Task: estimate the r²SCAN result for the V_Ge⁰ defect in Ti₃GeO₈ (P-4m2, No. 115) (calculated in a cell of 48 atoms).
Answer: net spin moment of the cell 4 μB and largest spin moment on one atom 0.776 μB

Task: estimate the LDA result for Sn₃GeSi₂ (I-4m2, No. 119).
Answer: volume 27 Å³ per atom

Q: What does HSE give for Sb substituting for Ge in Ag2FeGeSe4 (Pm) (1 in 4)?
A: The calculated widest gap near the Fermi level is 0.367 eV, the calculated gap between filled and empty levels is 0.367 eV, the net spin moment of the cell is 1 μB and the largest spin moment on one atom is 3.594 μB.

Q: What does r²SCAN give for the P_Se defect (site 2 of 3) in Zn₆S₂Se₃Te (Cm, No. 8) (site fraction 1/9)?
A: The substitution energy is 1.9 eV.

Task: estimate the GGA-PBEsol result for BaGeAs (P-6m2).
Answer: bulk modulus 45 GPa

Task: estimate the r²SCAN result for the C_N defect (next to 5 Hf and 1 Ti) in Hf₂TiN₃ (P2₁/m, No. 11) (site fraction 1/12).
Answer: density of states within about 0.4 eV of the Fermi level 0.344 states/eV per atom

Task: estimate the v2-sregTM result for FeAgCuO₄ (C2/c, No. 15).
Answer: density of states within about 0.4 eV of the Fermi level 0.402 states/eV per atom, spin polarisation near the Fermi level -63.60 % and largest spin moment on one atom 1.921 μB

Q: What does rVV10 give for gallium-site vanadium in 2H β-gallium(II) selenide (site fraction 1/16)?
A: The net spin moment of the cell is 2 μB and the largest spin moment on one atom is 1.749 μB.